Computed values

Within r2SCAN with HSE06 band edges, an Al-on-Mg substitution in Mg1 O6 Sr2 Te1 (space group C2/m, No. 12) (in the growth regime where the defect forms most readily) is found to have a defect formation energy at mid-gap of 0.19 eV.